Computed values

Task: estimate the r2SCAN result for polar orthorhombic Hf0.5Zr0.5O2 whose cation sites are 6.25% Gd and 3.12% Ge, with 1.56% of the O sites vacant to compensate (zero external stress, one Zr15Hf14Gd2GeO63 SQS supercell, one domain, index 1 for the long axis and 3 for the polar axis, pointing along P relative to fluorite) (remark: not checked against measurements).
Answer: piezoelectric constant e31 -1.35 C/m², piezoelectric constant e32 -1.34 C/m², piezoelectric constant e15 -0.06 C/m² and piezoelectric constant e24 0.74 C/m²

Task: estimate the LDA result for In-doped wurtzite Zn0.67Mg0.33O with In on 4.17% of cation sites and charge-compensating vacancies on 2.08% of cation sites (0 GPa, Zn29Mg16In2O48 quasirandom supercell, single configuration, one polar domain) (remark: not checked against measurements).
Answer: piezoelectric constant e31 -0.59 C/m², piezoelectric constant e15 -0.46 C/m² and piezoelectric stress constant e31,f of a clamped thin film -1.73 C/m²